{"compound": "inverse spinel CuGa₂O₄", "space_group": "No. 74", "method": "HSE06", "calculated band gap [eV]": 3.21, "measured": "CuGa2O4 (amorphous): optical gap = 3.59 eV (film, as-deposited by RF sputtering, not crystallized, Tauc plot)"}
{"compound": "SrCa₂Sn₃Te₆", "space_group": "No. 12", "method": "HSE06", "calculated band gap [eV]": 1.56}
{"compound": "UMoC₂", "space_group": "No. 62", "method": "r2SCAN", "calculated band gap [eV]": 0.00}
{"compound": "Ce3ThO8", "space_group": "Pm-3m", "method": "HSE06", "calculated band gap [eV]": 3.30}